Q: What does PBEsol ΔSCF on r2SCAN+rVV10 geometries give for a C atom (bonded to 3 H and N; C-N 1.48 Å; one of 7 alike) of intact adsorbed Hf(NMe2)4 on a-Si3N4 surface at coverages of 4.3 nm⁻² for NH2 and 4.3 nm⁻² for NH (coverage 0.86 per nm²) (remark: its lab check passed, but had no case like this; one small patch, and a learned potential made the glass; the surface is metastable, as it has a lower form; a bond of the surface opens)?
A: The C 1s core-level binding energy (CLBE, from the surface's pre-adsorption vacuum level, aligned to one measured peak) is 289.75 eV.

Task: estimate the PBEsol ΔSCF on r2SCAN+rVV10 geometries result for a C atom (bonded to 3 H and C) of intact adsorbed acetic acid on non-crystalline HfO2 carrying 6.7 OH per nm² of surface (coverage 0.84 per nm²) (remark: its lab check passed, but had no case like this; one small patch, and a learned potential made the glass).
Answer: C 1s core-level binding energy (CLBE, from the surface's pre-adsorption vacuum level, aligned to one measured peak) 290.59 eV

Q: What does HSE06 ΔSCF on r2SCAN+rVV10 geometries give for a C atom (in C9H17N2Zr; bonded to H, 2 C and Zr; one of 5 alike) of the adsorbed product of the step O-H* + ZrCp(NMe2)3 → O-Zr(C5H5)(NMe2)2* + HNMe2 on silanol-terminated SiO2 (α-cristobalite, (101) face) with 4.9 single ≡Si–OH sites per nm² (coverage 0.61 per nm²) (remark: its lab check passed, but had no case like this; the product may have lower forms)?
A: The C 1s core-level binding energy (CLBE, from the surface's pre-adsorption vacuum level, aligned to one measured peak) is 290.34 eV.

Q: What does RPBE ΔSCF on r2SCAN+rVV10 geometries give for a C atom (in C3H7Cl2Si; bonded to 3 H and C) of reacted Si(nPr)Cl3 (split into C3H7Cl2Si (on O) and Cl (on Mo)) on Mo(110) with half a monolayer of O adsorbed at three-fold hollows in a (2×1) pattern (coverage 0.89 per nm²) (remark: its lab check passed, but had no case like this; other products may be lower)?
A: The C 1s core-level binding energy relative to EF (calibrated against one experimental peak) is 284.61 eV.

Q: What does r2SCAN ΔSCF on r2SCAN+rVV10 geometries give for a C atom (bonded to 3 H and Al; one of 3 alike) of intact adsorbed AlMe3 on amorphous Al2O3 with 7.2 OH per nm² (coverage 0.90 per nm²) (remark: its lab check passed, but had no case like this; one small patch, and a learned potential made the glass; the surface is metastable, as it has a lower form; at best metastable, as a reacted form is lower; a bond of the surface opens)?
A: The C 1s core-level binding energy (CLBE, from the surface's pre-adsorption vacuum level, aligned to one measured peak) is 287.87 eV.

Task: estimate the PBEsol ΔSCF on r2SCAN+rVV10 geometries result for a C atom (bonded to H and 2 C) of intact adsorbed benzene on bare NiSi (010) substrate (Pnma axes, b < a, c) (coverage 0.89 per nm²) (remark: its lab check passed, but had no case like this; the thin slab distorts; the surface is metastable, as it has a lower form).
Answer: C 1s core-level binding energy relative to EF (calibrated against one experimental peak) 284.16 eV

Q: What does r2SCAN ΔSCF on r2SCAN+rVV10 geometries give for a C atom (in C9H24NO3Si, which has no bond to the surface; bonded to 3 H and C; one of 3 alike) of reacted (3-aminopropyl)triethoxysilane (turned into C9H24NO3Si (with H from the slab, with no bond to the surface)) on Ru(0001), with a full layer of H in fcc hollows (coverage 0.63 per nm²) (remark: its lab check passed, but had no case like this; other products may be lower; the hole is probably overscreened in this small cell)?
A: The C 1s core-level binding energy relative to EF (calibrated against one experimental peak) is 285.31 eV.

Task: estimate the RPBE ΔSCF on r2SCAN+rVV10 geometries result for a C atom (bonded to H and 2 C, and to 2 W of the surface; C-C 1.44 to 1.45 Å, C-surface W 2.56 to 2.57 Å) of intact adsorbed PhSH on clean W(110) (coverage 0.88 per nm²) (remark: its lab check passed, but had no case like this; at best metastable, as a reacted form is lower).
Answer: C 1s core-level binding energy relative to EF (calibrated against one experimental peak) 284.44 eV

Task: estimate the HSE06 ΔSCF on r2SCAN+rVV10 geometries result for a C atom (in CO; bonded to O, and to Si of the surface) of reacted W(CO)6 (split into C5O5W (on Si) and CO (on Si)) on clean (100) surface of silicon with p(2×2) ordering of buckled dimers (coverage 0.85 per nm²) (remark: its lab check passed, but had no case like this; other products may be lower; less sure, as electrons probably drifted into a level that the hole pulls down).
Answer: C 1s core-level binding energy (CLBE, from the surface's pre-adsorption vacuum level, aligned to one measured peak) 292.32 eV

Task: estimate the RPBE ΔSCF on r2SCAN+rVV10 geometries result for a C atom (in C4HF5, which has no bond to the surface; bonded to 2 C and F) of reacted hexafluorobutadiene (split into C4HF5 (with H from the slab, with no bond to the surface) and HF (with H from the slab, with no bond to the surface)) on O/TiN(111) (1 ML in bulk-continuation N sites, 1/3 of the O present as OH) (coverage 1.08 per nm²) (remark: its lab check passed, but had no case like this; an idealized termination; other products may be lower; a charge-transfer final state, so the main line may lie higher).
Answer: C 1s core-level binding energy relative to EF (calibrated against one experimental peak) 287.16 eV

Q: What does PBEsol ΔSCF on r2SCAN+rVV10 geometries give for a C atom (in C5HF6O2; bonded to H and 2 C) of reacted hexafluoroacetylacetone (enol) (split into C5HF6O2 (on In and Zn) and H (on O)) on bare a-InGaZnO4 (coverage 0.86 per nm²) (remark: its lab check passed, but had no case like this; one small patch, and a learned potential made the glass; other products may be lower)?
A: The C 1s core-level binding energy (CLBE, from the surface's pre-adsorption vacuum level, aligned to one measured peak) is 290.90 eV.

Task: estimate the r2SCAN ΔSCF on r2SCAN+rVV10 geometries result for a C atom (bonded to 3 H and O; C-O 1.40 Å) of intact adsorbed Ti(OMe)4 on RuAl(110) (clean surface) (coverage 1.00 per nm²) (remark: its lab check passed, but had no case like this).
Answer: C 1s core-level binding energy relative to EF (calibrated against one experimental peak) 285.86 eV